Crystal	Space group	Functional	Result
tetragonal Ca₄Pd₃Sb₈	P4̄m2, no. 115	r²SCAN+rVV10	Ca 3d contribution to N(EF) in states per eV per Ca atom 0.35; Pd 4d contribution to N(EF) in states per eV per Pd atom 0.32; Sb 5s contribution to N(EF) in states per eV per Sb atom 0.027; Sb 5p contribution to N(EF) in states per eV per Sb atom 0.58
monoclinic Ba₂CaCuGa₂F₁₄	C2/c, no. 15	r²SCAN+U	mean atomic volume 13 Å^3/atom
TaFeB3	Cmcm	DFT-r2SCAN	magnetic moment 0.0 μB per atom
rhombohedral Pd₂Cu₂Al₃	R3̄m, no. 166	DFT-r2SCAN	E_f -0.6 eV atom⁻¹
monoclinic Fr₂Np₂O₇	C2/m, no. 12	r²SCAN+U	electric field gradient (EFG) Vzz at francium nuclei 5.43 ×10²¹ V/m²; EFG asymmetry parameter η at the Fr site 0.56
monoclinic Sr₃Os₂O₁₀	C2/m, no. 12	r²SCAN shifted to the HSE06 gap	principal refractive index at 589 nm (28° from a) 2.78; real part of the refractive index for E ∥ b at 589 nm 2.93; index of refraction at 589 nm for light polarized 53° from the c-axis 5.97
orthorhombic Zr₄Cr₄MnFe₃	Amm2, no. 38	DFT-r2SCAN	ρλ along the worst axis 51.3 ×10⁻¹⁶ Ω m²; spin polarization of the current 41 %
Cr2MnCo	F-43m	r²SCAN + spin-orbit coupling	orbital moment per Mn atom (M ∥ a) 0.006 Bohr magnetons; orbital moment per Co atom (M ∥ a) 0.029 Bohr magnetons
PdPt4InGe	P4/mmm	DFT-r2SCAN	mean atomic volume 16 Å^3/atom
tetragonal Sr₂TcO₄	I4/mmm, no. 139	DFT-r2SCAN	abs(CQ) for Tc 0.962 MHz; maximum technetium nuclear quadrupole resonance (NQR) frequency 0.160 MHz
orthorhombic SrMg₅Sn₂	Immm, no. 71	DFT-r2SCAN	occupation n_5s per Sn atom 1.8; centre of gravity of the occupied Sn 5s states with respect to the Fermi energy -7.69 eV; occupation n_5p per Sn atom 4.5; centre of gravity of the occupied Sn 5p states with respect to the Fermi energy -2.46 eV
orthorhombic Nb₅Si	Cmmm, no. 65	DFT-r2SCAN	mean atoms-in-molecules (AIM) charge on Nb 0.24 e; mean atoms-in-molecules (AIM) charge on Si -1.18 e